Computed values

When BaCaZnS3 (Cmcm) is calculated with r²SCAN, the Fröhlich polaron constant α of conduction electrons is 1.96, the binding energy of the electron polaron is 60 meV, the polaron effective mass m*_p (electron) is 0.71 m0, the Fröhlich coupling constant α for holes is 2.73, the hole polaron binding energy is 86 meV and the hole effective mass including the polaron correction is 1.9 m0.